| Formula | Symmetry | System | Theory | Remark | Workfunction [eV] |
|---|---|---|---|---|---|
| monoclinic CoNi2Se4(010) | C2/m, monoclinic | t_film = 9.0 Å | OFR2 | - | 4.98 |
| palladium tetrafluoride | - | freestanding sheet | r2SCAN+rVV10 | - | 9.54 |
| orthorhombic ScAg2Zn(001) | Cmcm, orthorhombic | t_film = 6.9 Å | DFT (PBEsol) | - | 4.12 |
| tetragonal HfZr4C4N(110) | I4/mmm, tetragonal | t_film = 4.6 Å | r2SCAN meta-GGA | - | 2.69 |
| trigonal V2CS2 | P-3m1, trigonal | freestanding sheet, 1 ML | HSE06+D3(BJ) | - | 5.58 |
| monoclinic Bi3SbTe2(010) | C2/c, monoclinic | t_film = 13.9 Å | vdW-DF-cx | - | 3.76 |
| tetragonal Y3AgZn2(110) | P4/mmm, tetragonal | t_film = 7.5 Å | r2SCAN+D3(BJ) | - | 3.54 |
| La3Zn2 | I4/mmm | (101) surface, 11.0 Å film | r2SCAN+rVV10 | - | 3.29 |
| rhombohedral Ru2PtNi(11-20) | R3m, rhombohedral | t_film = 5.3 Å | SOGGA | - | 4.78 |
| LaSnO | - | (100)-cut slab, thickness t ≈ 10 Å (ordered-cell indices), Lu substitution at the outermost La sites | DFT (PBEsol) | - | 3.44 |
| TiV2C2 | - | (11-20)-cut slab, thickness t ≈ 7 Å (ordered-cell indices), Zr substitution at the outermost Ti sites | HSE06 hybrid DFT | doubtful | 3.25 |
| tetragonal ScZr4N5(110) | I4/m, tetragonal | t_film = 20.3 Å | DFT-LDA | - | 2.70 |